DFT results

1. monoclinic intermetallic Sr3Co2Ga3 [C2/m, No. 12]: r²SCAN average volume of strontium atoms by Bader partitioning 21.0 Å^3, average volume of cobalt atoms by Bader partitioning 19.7 Å^3, average volume of gallium atoms by Bader partitioning 31.6 Å^3
2. orthorhombic LaIr2P (lanthanum iridium phosphide) [Cmcm, No. 63]: r²SCAN average volume of lanthanum atoms by Bader partitioning 19.2 Å^3, average volume of iridium atoms by Bader partitioning 20.3 Å^3, average volume of phosphorus atoms by Bader partitioning 13.8 Å^3
3. orthorhombic Ti3Ge (titanium germanide) [Pmmn, No. 59]: r²SCAN average volume of titanium atoms by Bader partitioning 13.5 Å^3, average volume of germanium atoms by Bader partitioning 23.4 Å^3
4. monoclinic Ba2PSbZn [P21/m, No. 11]: r2SCAN+rVV10 average volume of barium atoms by Bader partitioning 30.3 Å^3, average volume of zinc atoms by Bader partitioning 20.7 Å^3, average volume of antimony atoms by Bader partitioning 51.0 Å^3, average volume of phosphorus atoms by Bader partitioning 35.7 Å^3
5. monoclinic intermetallic Rb2KBi2 [C2/c, No. 15]: r2SCAN+rVV10 average volume of rubidium atoms by Bader partitioning 32.5 Å^3, average volume of potassium atoms by Bader partitioning 26.3 Å^3, average volume of bismuth atoms by Bader partitioning 63.4 Å^3
6. ScHfSn4 [Amm2]: r²SCAN average volume of scandium atoms by Bader partitioning 12.7 Å^3, average volume of hafnium atoms by Bader partitioning 17.3 Å^3, average volume of tin atoms by Bader partitioning 27.1 Å^3
7. NaTl2HgCl5 [Cmc21]: r2SCAN+rVV10 average volume of sodium atoms by Bader partitioning 9.5 Å^3, average volume of thallium atoms by Bader partitioning 30.5 Å^3, average volume of mercury atoms by Bader partitioning 20.4 Å^3, average volume of chlorine atoms by Bader partitioning 30.7 Å^3
8. tetragonal AsLaOPd [P4/nmm, No. 129]: r²SCAN average volume of lanthanum atoms by Bader partitioning 19.8 Å^3, average volume of palladium atoms by Bader partitioning 18.7 Å^3, average volume of arsenic atoms by Bader partitioning 22.6 Å^3, average volume of oxygen atoms by Bader partitioning 13.7 Å^3
9. monoclinic NbVSe5 (niobium vanadium selenide) [P21/m, No. 11]: r2SCAN+rVV10 average volume of niobium atoms by Bader partitioning 12.9 Å^3, average volume of vanadium atoms by Bader partitioning 10.2 Å^3, average volume of selenium atoms by Bader partitioning 25.8 Å^3
10. RhSi3P2 [P1]: r²SCAN average volume of rhodium atoms by Bader partitioning 18.6 Å^3, average volume of silicon atoms by Bader partitioning 12.1 Å^3, average volume of phosphorus atoms by Bader partitioning 22.3 Å^3
11. triclinic intermetallic Mn3Pd2Au4 [P-1, No. 2]: r²SCAN average volume of manganese atoms by Bader partitioning 11.4 Å^3, average volume of palladium atoms by Bader partitioning 17.0 Å^3, average volume of gold atoms by Bader partitioning 19.4 Å^3
12. trigonal Cs2EuF6 (cesium europium fluoride) [P-3m1, No. 164]: r²SCAN average volume of cesium atoms by Bader partitioning 34.0 Å^3, average volume of europium atoms by Bader partitioning 13.8 Å^3, average volume of fluorine atoms by Bader partitioning 16.8 Å^3